{"formula": "cobalt disilicide (CoSi2)", "case": "thin (110)-oriented layer, thickness of about 10 Å, with substitution of the outermost Co by Ni", "xc": "PBEsol", "average DOS within approximately ±0.2 eV of the Fermi level [states/eV per atom]": 0.464, "electron spin polarization in an energy window around E_F [%]": -12.32}
{"formula": "SnSi3Ge4", "sg": "P1", "case": "Bi atom occupying a Ge lattice site (site 1 of 4), 1 out of 16", "xc": "PET-OMAD-S (machine-learned potential)", "substitution energy E_sub [eV]": 1.10}